Computed values

When Na2Ge2BiSbTe6 (Cm) is calculated with r²SCAN, the hole mass (harmonic mean over directions) is 0.515 m_e.